First-principles data

Crystal & Case & Method & Remark & Silicon-hydrogen distance in the activated complex (bond being broken) [Å] & Absolute value of the transition-state imaginary frequency, frozen slab [1/cm] & q_ads(TS), net Bader charge [e] & Zero-point energy correction to the forward activation energy [eV] \\
\hline
Si3H8(ads) → SiH3SiH2SiH2(ads) + H(ads) on CoSi2(111) (Si termination, Cl precoverage 9.0 nm⁻²) & in-plane cell area 1.12 nm² & rev-vdW-DF2 & the surface itself rearranges; the layer rearranges into a higher form than its reference, and a lower one may exist; may include a further rebuilding of the surface; a lower path may have been missed & 1.96 & 937 & -0.09 & -0.06 \\
SiH3Cl* → SiH2Cl* + H* on the Ni-terminated (100) surface of δ-Ni2Si (b < a < c setting) with 5.7 CO/nm² preadsorbed & in-plane cell area 1.05 nm² & rev-vdW-DF2 & the layer rearranges into a higher form than its reference, and a lower one may exist & 2.18 & 344 & -0.01 & -0.04 \\
bond scission of adsorbed SiHCl3 that gives SiCl3* and H* on rhodium (100) & - & rev-vdW-DF2 & it probably has a faster way to split; the saddle is mainly another motion than the bond's breaking & 1.48 & 25 & 0.02 & 0.00 \\